DFT results

Within PBEsol, Mo2H (I41/amd) (remark: doubtful) is found to have a resistivity from phonons at 300 K (in the basal plane) of 82.66 μΩ cm, a resistivity from phonons at 300 K (along c) of 95.47 μΩ cm, an electron-phonon coupling constant λ of 1.749 and an electrons' mean free path at 300 K of 1.232 nm.